First-principles data

Within HSE06, Fe on Ga's site in beta-Ga2O3 (C2/m) (charge -1, spin 2, on the Ga site with 6 O at a mean 2.00 Å, about Cs symmetry, nucleus: Fe with 6 O at 2.01 to 2.22 Å, part of the defect and with the most spin) (remark: transition-metal guests' couplings missed their lab check; the orbital term is left out, and may be large) is found to have an isotropic component of the ⁵⁷Fe A tensor of -21.6 MHz and an axial component T of the ⁵⁷Fe hyperfine tensor (A∥ = a$_{iso}$ + 2T) of 5.70 MHz. The band of the wag of BH2 bonded to Si and Sn (one mode per cell) at the reacting site after the step BH3(g) → BH2* + H* (at the two atoms of one dimer (bare Si and bare Sn)) on clean Si(001)-(2×1) surface (2.4 nm² supercell) was studied in PBEsol (remark: not checked against measurements; the product may have lower forms; rough, from few k-points), where its total in-plane IR intensity per cell (both components added) equals 100 km/mol. an antiparallel bilayer of GaSe-type AlSe on GaSe in AbbA CbbC stacking (sites labeled bottom to top, uppercase for anions and lowercase for cations, strained to the same lattice parameter) was studied in rev-vdW-DF2 (remark: not checked against measurements), where its potential step (top vacuum minus bottom vacuum) equals 53.1 mV, its rigid-layer shear mode frequency equals 14.5 cm⁻¹ and its LB mode frequency (rigid-layer approximation) equals 26.5 cm⁻¹. O on C's site with added H near the interface of nitrided SiO2 on the polar faces of 4H-SiC (6.8 Å deep on the 4H-SiC side of interface 1, nitrided SiO$_2$/Si-face 4H-SiC(0001)) was studied in r²SCAN (remark: one site in one model; one charge is only metastable; the passivant doesn't stay bonded at the defect; the same calculation in HSE06 missed its lab check), where its +3/+1 trap level above the valence band edge of 4H-SiC equals -0.03 eV, its +2/+1 trap level above the valence band edge of 4H-SiC equals -1.17 eV and its 0/-1 trap level above the valence band edge of 4H-SiC equals 2.74 eV. Within RPBE on rescaled r2SCAN geometries, an added boron atom in amorphous Ta$_4$N$_5$ (in one cell, at the highest saddle of the easiest endless path, with nearby atoms N 1.44, N 1.46, Ta 2.36, Ta 2.39, Ta 2.41, Ta 2.62, Ta 2.77 Å away, without zero-point energy) (remark: not checked against measurements; the chain of hops may not join up in DFT; for H in metallic glasses such barriers are mostly above the measured ones; a learned potential made the glass) is found to have an effective permeation barrier per atom, relative to α-rhombohedral B of 2.58 eV. the aqueous cleavage of the Si-Si bond of Si(OH)3-SiH2PH2 (a cluster model of phosphorus-doped silicon) by water (+3 explicit H2O, pure H2O, associative) was studied in B3LYP-D4/C-PCM (remark: this method missed its lab check), where its Gibbs free energy rise ΔG (25 °C, between the two barrier-defining points of ωB97M-V) equals 104.6 kJ mol⁻¹. the reaction Mo(N(CH3)2)4(g) + 4 BH3(g) → Mo(s) + 4 BH2N(CH3)2(g) + 2 H2(g) was studied in RPBE//rev-vdW-DF2 (remark: this method missed its lab check, putting depositions too far uphill), where its reaction energy without zero-point or thermal corrections equals -8.08 eV, its thermodynamic driving force as ΔG of reaction at 200 °C, each gas at 1 bar equals -8.28 eV, its thermodynamic driving force as ΔG of reaction at 300 °C, each gas at 1 bar equals -8.35 eV and its thermodynamic driving force as ΔG of reaction at 400 °C, each gas at 1 bar equals -8.43 eV. tungsten at the Σ17 (410)[001] symmetric tilt grain boundary in fcc copper (sitting substitutionally on Cu positions, solute excess counted as 3.79 solute atoms per nm²) was studied in r²SCAN, where its shortest W–Cu interatomic distance equals 2.62 Å, its W solute Bader net charge equals 0.70 e and its extra boundary-normal displacement of the grains compared with the clean boundary (positive = expansion) equals -0.01 Å. an As dangling bond (backed by one As, one Ga and one In) with added O near the interface of Al$_2$O$_3$ on As-terminated In$_{0.5}$Ga$_{0.5}$As(001) (interface 1 (Al$_2$O$_3$ on the upper As-terminated In$_{0.5}$Ga$_{0.5}$As(001) face), 0.9 Å into the In$_{0.5}$Ga$_{0.5}$As) was studied in r²SCAN (remark: one site in one model; a metastable level in HSE06; a lower structure may be missing; the passivant doesn't stay bonded at the defect; the defect moves or rebonds away from this site; the same calculation in HSE06 missed its lab check), where its E$_t$ − E$_v$ (-2/-3), In$_{0.5}$Ga$_{0.5}$As equals 0.15 eV. Within B3LYP-D4/C-PCM with 12 explicit outer waters, Bi(CH$_3$N$_5$)(OH)$_2$(H$_2$O)$_3$⁺ (aq) (octahedral, singlet, ligand bound by 1 ring N, protonated at ring N; ligand, in any protonation state: 5-aminotetrazolate) is found to have a mean length of the bonds between Bi and the ligand's endocyclic N of 2.463 Å, a mean Bi–O(hydroxo) distance of 2.191 Å, an average Bi–O distance to the coordinated water molecules of 2.682 Å, a no. of H-bonds donated to outer H₂O of 8 and a number of H-bonds accepted from outer-shell waters of 6. A Zn atom (bonded to 4 O; 2.99 Å from the defect) at an O vacancy holding one H (charge -1; as H on metal; the missing O was bonded to 2 Ga and 1 Zn; nearest metals Ga at 1.8 Å, Ga at 1.8 Å, Zn at 2.4 Å, Zn at 3.0 Å and Zn at 3.3 Å) in amorphous Ga-Zn-O with Ga:Zn = 1:1 was studied in r²SCAN (remark: such values missed their lab check; a learned potential made the glass; metals trap two of the electrons), where its electric quadrupole interaction constant C_Q(⁶⁷Zn) equals 19.1 MHz and its asymmetry parameter η of the electric field gradient tensor equals 0.15. An In atom (bonded to 5 O at 2.06 to 2.22 Å) in amorphous In-Zn oxide (In:Zn = 2:1) (defect-free, quenched sample 8) was studied in LAK on r2SCAN geometries (remark: such values missed their lab check, which had only other elements; a learned potential made the glass), where its quadrupole coupling constant C_Q of ¹¹⁵In equals 226 MHz.